First-principles data

With SevenNet-l3i5 (machine-learned potential), we obtain for ScGa3O6 (R3, No. 146) a polycrystalline shear modulus in the Voigt-Reuss-Hill approximation of 73.38 GPa, an E_VRH of 194.1 GPa, an elastic modulus C11 of 314.9 GPa, an elastic modulus C12 of 156.6 GPa, an elastic modulus C13 of 110.3 GPa and an elastic modulus C33 of 272.4 GPa.

With MACE-MPA-0+D3(BJ) (machine-learned potential), we obtain for Na2Sb2TeSe3 (Pm, No. 6) a polycrystalline shear modulus in the Voigt-Reuss-Hill approximation of 19.93 GPa, an E_VRH of 50.78 GPa, a highest Γ-point phonon frequency of the simulation cell of 196.7 1/cm, a formation energy referenced to the R-3m phases of NaSbTe2 and NaSbSe2 of 8.365 meV atom⁻¹, a Poisson's ratio (Voigt–Reuss–Hill average) of 0.274 and a polycrystalline P-wave velocity of 3.528 km s⁻¹.

With rigid-ion Morse (force field), we obtain for MgGeO3 (R32, No. 155) a polycrystalline shear modulus in the Voigt-Reuss-Hill approximation of 96.63 GPa, an E_VRH of 249.2 GPa, an elastic modulus C11 of 326.7 GPa, an elastic modulus C12 of 139.2 GPa, an elastic modulus C13 of 110.9 GPa and an elastic modulus C33 of 401.6 GPa.

With PET-OMat-S (machine-learned potential), we obtain for Hf3ZrN4 (C2/m) a polycrystalline shear modulus in the Voigt-Reuss-Hill approximation of 134.5 GPa, an E_VRH of 341.9 GPa, a Poisson's ratio (Voigt–Reuss–Hill average) of 0.271, a polycrystalline P-wave velocity of 5.967 km s⁻¹, an isotropic aggregate VS of 3.343 km s⁻¹ and a Debye temperature (elastic) of 486.9 K.

With GGA-PBE, we obtain for YSc2AlN4 (Cmmm, No. 65) a polycrystalline shear modulus in the Voigt-Reuss-Hill approximation of 122.7 GPa, an E_VRH of 303.2 GPa, a highest Γ-point phonon frequency of the simulation cell of 623.8 1/cm, a Poisson's ratio (Voigt–Reuss–Hill average) of 0.235, a polycrystalline P-wave velocity of 8.691 km s⁻¹ and an isotropic aggregate VS of 5.113 km s⁻¹.

Calculations on Y2Sc2Si3 (P-6m2, No. 187) with r²SCAN yield a polycrystalline shear modulus in the Voigt-Reuss-Hill approximation of 25.74 GPa, an E_VRH of 68.21 GPa, an elastic modulus C11 of 109.5 GPa, an elastic modulus C12 of 64.66 GPa, an elastic modulus C13 of 43.54 GPa and an elastic modulus C33 of 78.78 GPa.

Calculations on Ga3AlN2P2 (Cm) with PET-MAD-S 1.6+D3(BJ) (machine-learned potential) yield a polycrystalline shear modulus in the Voigt-Reuss-Hill approximation of 71.54 GPa, an E_VRH of 179.3 GPa, a Poisson's ratio (Voigt–Reuss–Hill average) of 0.253, an empirically estimated Vickers hardness of 10.80 GPa, a polycrystalline P-wave velocity of 6.949 km s⁻¹ and an isotropic aggregate VS of 3.995 km s⁻¹.

With SevenNet-l3i5 (machine-learned potential), we obtain for Cd4SO3 (P-43m) a polycrystalline shear modulus in the Voigt-Reuss-Hill approximation of 17.17 GPa, an E_VRH of 47.99 GPa, a highest Γ-point phonon frequency of the simulation cell of 388.2 1/cm, a formation energy referenced to the F-43m phases of CdO and CdS of 46.98 meV atom⁻¹, a Poisson's ratio (Voigt–Reuss–Hill average) of 0.398 and a polycrystalline P-wave velocity of 4.178 km s⁻¹.

Calculations on Pt6AgAu5 (I4mm) with EAM (force field) yield a polycrystalline shear modulus in the Voigt-Reuss-Hill approximation of 39.31 GPa, an E_VRH of 110.3 GPa, a highest Γ-point phonon frequency of the simulation cell of 159.5 1/cm and a formation energy referenced to the P4/mmm phases of PtAu and PtAg of -2.148 meV atom⁻¹.

Calculations on Li2Zn3Te4 (P-43m, No. 215) with SevenNet-0 (machine-learned potential) yield a polycrystalline shear modulus in the Voigt-Reuss-Hill approximation of 13.23 GPa, an E_VRH of 34.92 GPa, an elastic modulus C11 of 45.05 GPa, an elastic modulus C12 of 25.89 GPa, an elastic modulus C44 of 16.42 GPa and a highest Γ-point phonon frequency of the simulation cell of 289.1 1/cm.

Calculations on TiSnS4 (Imma) with PET-OMat-S+D3(BJ) (machine-learned potential) yield a polycrystalline shear modulus in the Voigt-Reuss-Hill approximation of 28.41 GPa, an E_VRH of 70.69 GPa, a Poisson's ratio (Voigt–Reuss–Hill average) of 0.244, a polycrystalline P-wave velocity of 4.651 km s⁻¹, an isotropic aggregate VS of 2.706 km s⁻¹ and a Debye temperature (elastic) of 323.8 K.

Calculations on KLi3Nb4O12 (R3, No. 146) with MACE-MPA-0 (machine-learned potential) yield a polycrystalline shear modulus in the Voigt-Reuss-Hill approximation of 33.58 GPa, an E_VRH of 88.00 GPa, a highest Γ-point phonon frequency of the simulation cell of 877.7 1/cm, a formation energy referenced to the R3c phases of LiNbO3 and KNbO3 of 42.93 meV atom⁻¹, a Poisson's ratio (Voigt–Reuss–Hill average) of 0.310 and a polycrystalline P-wave velocity of 5.328 km s⁻¹.

With PET-MAD-S 1.6 (machine-learned potential), we obtain for Zr3Ru3V2Si (P-6, No. 174) a polycrystalline shear modulus in the Voigt-Reuss-Hill approximation of 45.98 GPa, an E_VRH of 126.4 GPa and a highest Γ-point phonon frequency of the simulation cell of 366.6 1/cm.

Calculations on Sc3InAlGaN6 (Cm) with MACE-MPA-0 (machine-learned potential) yield a polycrystalline shear modulus in the Voigt-Reuss-Hill approximation of 111.9 GPa, an E_VRH of 282.1 GPa, a highest Γ-point phonon frequency of the simulation cell of 624.3 1/cm, a Poisson's ratio (Voigt–Reuss–Hill average) of 0.261, a polycrystalline P-wave velocity of 7.967 km s⁻¹ and an isotropic aggregate VS of 4.533 km s⁻¹.

Calculations on Zr4C3N (Pm-3m) with r²SCAN yield a polycrystalline shear modulus in the Voigt-Reuss-Hill approximation of 184.6 GPa, an E_VRH of 441.0 GPa, a formation energy referenced to the Fm-3m phases of ZrN and ZrC of -46.02 meV atom⁻¹, a Poisson's ratio (Voigt–Reuss–Hill average) of 0.195, a polycrystalline P-wave velocity of 8.509 km s⁻¹ and an isotropic aggregate VS of 5.240 km s⁻¹.

Calculations on Al2InGa3Sb6 (Cm, No. 8) with GGA-PBEsol yield a polycrystalline shear modulus in the Voigt-Reuss-Hill approximation of 27.70 GPa, an E_VRH of 70.19 GPa, a Poisson's ratio (Voigt–Reuss–Hill average) of 0.267, an empirically estimated Vickers hardness of 4.182 GPa, a polycrystalline P-wave velocity of 4.109 km s⁻¹ and an isotropic aggregate VS of 2.316 km s⁻¹.

With SevenNet-l3i5 (machine-learned potential), we obtain for Sc2InAl2N5 (C2/m, No. 12) a polycrystalline shear modulus in the Voigt-Reuss-Hill approximation of 97.60 GPa, an E_VRH of 249.3 GPa, a Poisson's ratio (Voigt–Reuss–Hill average) of 0.277, a polycrystalline P-wave velocity of 7.875 km s⁻¹, an isotropic aggregate VS of 4.374 km s⁻¹ and a Debye temperature (elastic) of 658.2 K.

With rigid-ion Morse (force field), we obtain for SnSiGe2O8 (Imm2, No. 44) a polycrystalline shear modulus in the Voigt-Reuss-Hill approximation of 74.99 GPa, an E_VRH of 205.4 GPa, a highest Γ-point phonon frequency of the simulation cell of 997.6 1/cm, a formation energy referenced to the I41md phases of SiGeO4 and SnGeO4 of 24.26 meV atom⁻¹, a Poisson's ratio (Voigt–Reuss–Hill average) of 0.370 and a polycrystalline P-wave velocity of 7.807 km s⁻¹.

With PET-OMat-S+D3(BJ) (machine-learned potential), we obtain for Mo4S2Se5Te (P3m1, No. 156) a polycrystalline shear modulus in the Voigt-Reuss-Hill approximation of 35.35 GPa, an E_VRH of 88.29 GPa, an elastic modulus C11 of 177.6 GPa, an elastic modulus C12 of 52.32 GPa, an elastic modulus C13 of 17.68 GPa and an elastic modulus C33 of 67.49 GPa.

Calculations on MnCoAlIn (Imma) with PET-OMat-S (machine-learned potential) yield a polycrystalline shear modulus in the Voigt-Reuss-Hill approximation of 46.81 GPa, an E_VRH of 122.8 GPa, a highest Γ-point phonon frequency of the simulation cell of 317.5 1/cm, a formation energy referenced to the P4/mmm phases of MnCoAl2 and MnCoIn2 of 107.3 meV atom⁻¹, a Poisson's ratio (Voigt–Reuss–Hill average) of 0.312 and a polycrystalline P-wave velocity of 4.821 km s⁻¹.

Calculations on NbW2Mo3C6 (P3m1, No. 156) with PET-MAD-S 1.6 (machine-learned potential) yield a polycrystalline shear modulus in the Voigt-Reuss-Hill approximation of 186.7 GPa, an E_VRH of 462.3 GPa, an elastic modulus C11 of 541.7 GPa, an elastic modulus C12 of 166.7 GPa, an elastic modulus C13 of 135.6 GPa and an elastic modulus C33 of 699.4 GPa.

Calculations on Sn3Si5 (Amm2) with r²SCAN yield a polycrystalline shear modulus in the Voigt-Reuss-Hill approximation of 43.15 GPa, an E_VRH of 107.2 GPa, a Poisson's ratio (Voigt–Reuss–Hill average) of 0.242, an empirically estimated Vickers hardness of 6.515 GPa, a polycrystalline P-wave velocity of 5.559 km s⁻¹ and an isotropic aggregate VS of 3.243 km s⁻¹.

With SevenNet-l3i5 (machine-learned potential), we obtain for SrPbS2O6 (Pm, No. 6) a polycrystalline shear modulus in the Voigt-Reuss-Hill approximation of 21.19 GPa, an E_VRH of 54.48 GPa, a highest Γ-point phonon frequency of the simulation cell of 892.5 1/cm, a formation energy referenced to the P21/m phases of PbSO3 and SrSO3 of -3.545 meV atom⁻¹, a Poisson's ratio (Voigt–Reuss–Hill average) of 0.286 and a polycrystalline P-wave velocity of 3.773 km s⁻¹.

Calculations on CdHgZnS3 (Imm2, No. 44) with Stillinger-Weber (force field) yield a polycrystalline shear modulus in the Voigt-Reuss-Hill approximation of 28.14 GPa and an E_VRH of 74.66 GPa.